First-principles data

At the r2SCAN-L level, tetragonal CuAg2SiTe4 (I-42m, tetragonal) (uniaxially strained by +1% along [001]) shows a density of states N(E) averaged over approximately E_F ± 0.2 eV of 0.519 states/eV per atom.
At the r2SCAN+D3(BJ) level, trigonal Pt2ZrS5Se (P3m1, trigonal) shows a volume per atom of 20.1 Å³ per atom.